| formula | space group | case | method | remark | result |
|---|---|---|---|---|---|
| m-hafnium oxide | - | $\mathrm{N_{i}}$–$\mathrm{N_{i}}$, charge +2, at a 3-fold site of O, C1 symmetry, local vibrational mode: the 4th highest of 4 | r2SCAN | its lab check passed, but had no case like this | change in harmonic vibrational wavenumber upon ¹⁵N labeling of both ¹⁴N atoms in the defect -15.2 cm-1 |
| beta-silicon nitride | - | $\mathrm{P_{Si}}$–$\mathrm{C_{Si}}$, charge -1, C1 symmetry, local vibrational mode: the 4th highest of 5, in a phonon gap | r2SCAN | its lab check passed, but had no case like this | Δω$_{harm}$ (¹²C→¹³C at defect C) -0.5 cm-1 |
| monoclinic ordered Hf$_{0.5}$Zr$_{0.5}$O$_2$ | Pc | $\mathrm{H_{i}}$–$\mathrm{Y_{Hf}}$, polar orthorhombic phase, Hf and Zr in alternate (001) planes, charge -2, C1 symmetry, local vibrational mode: the 2nd highest of 3 | r2SCAN | - | change in harmonic wavenumber upon deuteration at the defect's H site -321.2 cm-1; ratio of harmonic wavenumbers before and after replacing the H atom in the defect with deuterium 1.366 |
| cubic yttrium oxide | Ia-3 | $\mathrm{Si_{Y}}$, charge -1, C1 symmetry, local vibrational mode: the 3rd highest of 3 | r2SCAN | its lab check passed, but had no case like this | ²⁸Si→³⁰Si isotope shift of the harmonic frequency for the defect's Si atom -4.8 cm-1 |
| α-quartz silica | P3$_2$21 | $\mathrm{K_{i}}$–$\mathrm{C_{Si}}$, charge +1, C1 symmetry, local vibrational mode: the highest of 4 | r2SCAN | its lab check passed, but had no case like this; may depend on the cell's size and k-points; may lie within the host's longitudinal optical band | Δω$_{harm}$ (¹²C→¹³C at defect C) -13.8 cm-1 |
| diamond cubic silicon | Fd-3m | $\mathrm{H_{i}}$–$\mathrm{C_{i}}$, charge -1, C1 symmetry, local vibrational mode: the 4th highest of 6 | r2SCAN | - | Δω$_{harm}$ (¹²C→¹³C at defect C) -23.5 cm-1 |
| wurtzite aluminum nitride | - | $\mathrm{H_{i}}$–$\mathrm{B_{Al}}$, charge -1, Cs symmetry, local vibrational mode: the 3rd highest of 5, a bend or wag of H across its bond to B | r2SCAN | - | change in harmonic wavenumber upon deuteration at the defect's H site -401.3 cm-1; ratio of harmonic wavenumbers before and after replacing the H atom in the defect with deuterium 1.375; Δω$_{harm}$ (¹⁴N → ¹⁵N at an N site 1.64 Å from the defect B) -1.1 cm-1 |
| wurtzite gallium nitride | P6$_3$mc | $\mathrm{N_{i}}$–$\mathrm{H_{i}}$, charge +1, C1 symmetry, local vibrational mode: the 3rd highest of 7, mainly a stretch of N-N | r2SCAN | - | Δω$_{harm}$ (¹⁴N → ¹⁵N at the defect N) -21.4 cm-1; harmonic mode shift Δν on ¹⁵N labelling of one ¹⁴N site 1.34 Å away from the defect N -20.5 cm-1 |
| cubic gallium arsenide | - | $\mathrm{H_{i}}$–$\mathrm{Si_{Ga}}$, charge 0, C3v symmetry, local vibrational mode: the 3rd highest of 3, 2-fold degenerate | r2SCAN | - | ²⁸Si→³⁰Si isotope shift of the harmonic frequency for the defect's Si atom -10.9 cm-1 |
| monoclinic IGZO | P2/m | $\mathrm{V_{O}}$–$\mathrm{Si_{Ga}}$, Ga and Zn ordered in rows, charge +1, C1 but nearly Cs symmetry, local vibrational mode: the highest of 4, mainly a stretch of O-Si | r2SCAN | its lab check passed, but had no case like this | ²⁸Si→³⁰Si isotope shift of the harmonic frequency for the defect's Si atom -12.4 cm-1; harmonic wavenumber shift Δν for ¹⁸O-for-¹⁶O substitution at one oxygen atom 1.63 Å from the defect's silicon -21.8 cm-1 |
| zincite (zinc oxide) | - | $\mathrm{H_{i}}$–$\mathrm{Ag_{Zn}}$, charge 0, Cs symmetry, local vibrational mode: the highest of 4, mainly a stretch of O-H | r2SCAN | - | change in harmonic wavenumber upon deuteration at the defect's H site -920.1 cm-1; ratio of harmonic wavenumbers before and after replacing the H atom in the defect with deuterium 1.375; harmonic wavenumber shift Δν for ¹⁸O-for-¹⁶O substitution at one oxygen atom 0.98 Å from the defect's hydrogen -10.7 cm-1 |
| 4H-silicon carbide | - | $\mathrm{C_{i}}$–$\mathrm{C_{Si}}$, 4H polytype, charge +1, Cs symmetry, local vibrational mode: the 4th highest of 7 | r2SCAN | may lie within the host's longitudinal optical band | harmonic vibrational frequency shift on substituting ¹³C for both ¹²C atoms of the defect -10.4 cm-1 |
| monoclinic zirconia | - | $\mathrm{H_{i}}$–$\mathrm{Hf_{Zr}}$, charge +1, C1 symmetry, local vibrational mode: the 2nd highest of 2, a bend or wag of H across its bond to O | r2SCAN | - | harmonic wavenumber shift Δν for ¹⁸O-for-¹⁶O substitution at one oxygen atom 0.98 Å from the defect's hydrogen -3.2 cm-1 |
| periclase (magnesium oxide) | - | $\mathrm{H_{i}}$–$\mathrm{B_{Mg}}$, charge +2, Cs symmetry, local vibrational mode: the 2nd highest of 7, mainly a stretch of O-B | r2SCAN | its lab check passed, but had no case like this | change in harmonic wavenumber upon deuteration at the defect's H site -5.5 cm-1; ratio of harmonic wavenumbers before and after replacing the H atom in the defect with deuterium 1.005; ¹¹B→¹⁰B isotope shift of the harmonic frequency for the defect's B atom 42.6 cm-1; harmonic wavenumber shift Δν for ¹⁸O-for-¹⁶O substitution at one oxygen atom 1.40 Å from the defect's boron -9.8 cm-1 |
| beta-gallium oxide | C2/m | $\mathrm{H_{i}}$–$\mathrm{Fe_{Ga}}$, charge +1, at a 6-fold site of Ga, Cs symmetry, local vibrational mode: the 2nd highest of 3, a bend or wag of H across its bond to O | r2SCAN | - | change in harmonic wavenumber upon deuteration at the defect's H site -384.5 cm-1; ratio of harmonic wavenumbers before and after replacing the H atom in the defect with deuterium 1.383; harmonic wavenumber shift Δν for ¹⁸O-for-¹⁶O substitution at one oxygen atom 1.06 Å from the defect's hydrogen -1.9 cm-1 |
| sinoite (disilicon dinitride oxide) | - | $\mathrm{H_{i}}$, charge -1, C1 symmetry, local vibrational mode: the highest of 2, mainly a stretch of Si-H | r2SCAN | - | change in harmonic wavenumber upon deuteration at the defect's H site -562.0 cm-1; ratio of harmonic wavenumbers before and after replacing the H atom in the defect with deuterium 1.394; isotopic shift Δν in the harmonic approximation (³⁰Si relative to ²⁸Si at a site 1.52 Å from the H of the defect) -1.3 cm-1 |